## CsK2Tl3I6 (Cm)
LAK results
remark: doubtful: it includes the strain energy of another functional's geometry
ΔH_mix relative to KTlI2 (R3m) and CsTlI2 (R3m): 4.020 meV atom⁻¹